First-principles data

formula	space group	case	method	remark	result
C4H2Cl2N4O2	C2/c	v(Cl), 8f site at (0.16, 0.24, 0.36)	r2SCAN+rVV10 with HSE06 band edges	further charges may be stable	donor level (+1/0) above E_v 0.51 eV; donor ionization energy (+1/0) 2.99 eV
Cd4SeS3	R3m	v(S), 3a site (0, 0, 0.56), most favorable growth conditions for the defect	r2SCAN+rVV10 with HSE06 band edges	further charges may be stable	defect formation energy at the valence band maximum (q = +2) -0.33 eV; defect formation energy at the valence band maximum (q = 0) 1.36 eV
orthorhombic CaF2	-	v(Ca)	r2SCAN with HSE06 band edges	-	no. of unpaired electrons for defect charge -1 1; no. of unpaired electrons for defect charge -2 0.00
BiTe2	C2/m	(201) facet, top layer Te, then Te and 2 Te, from the bulk band edges	HSE06	-	E_vac − E_VBM 5.50 eV
Li5La5Si4N12	P-4b2	(101) facet, top layer Li, then La, N, LiSi (out of LiLaSiN2) and N, from the bulk band edges	HSE06	-	E_vac − E_VBM 4.17 eV
Ag2CdSnS4	I-42m	(001) facet, top layer half a plane of Ag, then 2 S, from the bulk band edges	HSE06	-	conduction band minimum below the vacuum level 4.47 eV
Ca3MoO6	R-3	(01-12) facet, top layer CaO2, then Ca	r2SCAN	-	out-of-plane displacement of outer oxygen atoms (positive away from the slab centre) -0.04 Å; out-of-plane displacement of outer calcium atoms (positive away from the slab centre) -0.32 Å
diamond-cubic Ge	Fd-3m	Sn(Ge)–H(i) pair	HSE06	shallow levels aren't counted	highest stable charge state q_max 1 e; lowest stable charge state -1 e
Ba4Sn3O10	I4/mmm	v(Ba), 4e site (0, 0, 0.3)	HSE06	further charges may be stable	transition level (+2/−1) above E_v 0.52 eV; transition level (+2/−1) below E_c 2.61 eV; double acceptor level (−1/−2) above E_v 0.78 eV; double acceptor level (−1/−2) below E_c 2.35 eV
Ni2V2O7	C2/m	(110) surface, ending in O over O and Ni, from the bulk band edges	HSE06	-	conduction band minimum below the vacuum level 5.06 eV
CoIrAl9	P21/c	random alloy	r2SCAN	-	enthalpy of formation -0.41 eV per atom
Nd2TeS2	P-3m1	(10-10) facet, top layer half a plane of Te, then NdS, from the bulk band edges	r2SCAN+rVV10	4f levels left out	E_vac − E_VBM 5.61 eV